Calculated properties

According to DFT (r2SCAN), the (103) surface of BeCdSi2P4 (I-4) (remark: may be polar) has a surface energy of 0.99 J/m². According to DFT (r2SCAN), the (011) surface of YBi7Au4O18 (No. 1) (remark: may be polar) has a surface energy of 0.58 J/m².